Simulation summary

crystal	functional	remark	lg(k_des/s⁻¹) at T = 200 °C	lg(k_des/s⁻¹) at T = 300 °C	lg(k_des/s⁻¹) at T = 400 °C
MoCl4 adsorbed on Mo(110)	detailed balance with unit sticking on rev-vdW-DF2	this method missed its lab check on binding energies; some starts fell apart, so it may be short-lived	-42.1	-31.6	-24.3
SiCl3OC(CH3)(CHC(CH3)(O)) adsorbed on Co/Si-terminated CoSi2(110)	detailed balance with unit sticking on rev-vdW-DF2	this method missed its lab check on binding energies; a lower, chelated state may have been missed	0.8	4.1	6.4
adsorbed CO on Ru(10-15)	detailed balance with unit sticking on rev-vdW-DF2	this method missed its lab check on binding energies	-6.0	-2.1	0.7
MoO2* on Si-terminated t-MoSi2(112)	detailed balance with unit sticking on RPBE//rev-vdW-DF2	the same calculation in rev-vdW-DF2 missed its lab check on binding energies	-33.9	-24.8	-18.4
SiH3OC(CH3)(CHC(CH3)(O))/Ir(211)	detailed balance with unit sticking on optB88-vdW//rev-vdW-DF2	the same calculation in rev-vdW-DF2 missed its lab check on binding energies; a lower, chelated state may have been missed; some starts fell apart, so it may be short-lived	-10.3	-5.2	-1.6